crystal; symmetry; case; functional; remark; result
trigonal Bi2SbSe3; P-3m1; in the unit cell of Bi2SbTe3; DFT-PBE; -; calculated VBM–CBM gap 0.00 eV
tetragonal Pb2ZrTiO6; P4mm; biaxially strained by +1.2% in the (110) plane; DFT-PBEsol; doubtful; m_e* 0.82 m0